DFT results

DFT (r2SCAN) run on (2-1-13)-oriented Fe3Te4 surface (R-3) (remark: perhaps lowered by a distortion) finished: γ_surf = 0.2 J/m2